Computed values

According to r²SCAN, the Gd3La5O12(001) surface [P1] (La3GdO6-terminated, with LaO2 and O beneath, from the bulk band edges) has an E_vac − E_CBM of 0.46 eV. According to HSE, F(O)-C(Al) in alpha-aluminum(III) oxide (remark: C_Al–F_O can rearrange into a lower defect) has an association energy ((C(Al)-F(O))^{•••} from C(Al)^{••} + F(O)^{•}, positive if bound) of 0.19 eV, an association energy ((C(Al)-F(O))^{••} from C(Al)^{•} + F(O)^{•}, positive if bound) of 0.56 eV, an association energy ((C(Al)-F(O))^{•} from C(Al)^{×} + F(O)^{•}, positive if bound) of 0.93 eV and an association energy ((C(Al)-F(O))^{×} from C(Al)′ + F(O)^{•}, positive if bound) of 1.23 eV. At the r²SCAN+rVV10 with HSE06 band edges level, the Sr(Ba) defect in Ba3P2Se8 [P21/c] (Wyckoff 4e, fractional coordinates (0.42, 0.52, 0.33), defect formation energy minimized over allowed chemical potentials) shows a formation energy at the VBM for charge state +1 of 0.32 eV and a formation energy at the VBM for charge state 0 of 0.38 eV. At the HSE level, Sc(Si)-S(C) in 4H-carborundum [P63mc] shows an association energy ((S(C)-Sc(Si))^{•} from S(C)^{••} + Sc(Si)′, positive if bound) of 1.55 eV.